| formula | system | functional | remark | result |
|---|---|---|---|---|
| Si(001)-(2×1):H | reaction Ge2H6(g) + H* → GeH3* + GeH4(g) (exchange with a surface group; the molecule's Ge atom gives one of its own H atoms to the leaving group, and takes the surface's) at a surface Si atom, periodic surface cell, 2.36 nm² | rev-vdW-DF2//r2SCAN+rVV10 | not checked against measurements | adsorption energy before reaction (negative if bound) -0.34 eV; reaction energy (from the separated reactants to the separated products) -0.17 eV; reaction energy (from the separated reactants to the adsorbed products, before desorption) -0.31 eV; desorption energy of the gaseous product 0.15 eV |
| amorphous SiO2 with a surface OH density of 4.1 nm⁻² | etch step (*O)3SiF + HCOOH(g) → (*O)2SiF(OCHO) + *OH (HCOOH breaking the Si-O back bond), Si site with initial bond lengths Si-F 1.59 Å and Si-O 1.60, 1.61, 1.63 Å, breaking the 1.63 Å bond, 1.45 nm² cell | HSE06-D3(BJ)//r2SCAN+rVV10 | not checked against measurements; one patch of a glass that a learned potential made; one site of one small amorphous model; the reference surface relaxed to a lower form; the surface is metastable, as it has a lower form | adsorption energy before reaction (negative if bound) -0.82 eV; reaction energy (from the separated reactants to the product) -0.85 eV; reaction energy (from the separated reactants to the product, at the best site found) -1.13 eV |